CuMnSeI (Cc) | r2SCAN meta-GGA | net magnetic moment μ: 0.0 Bohr magnetons per atom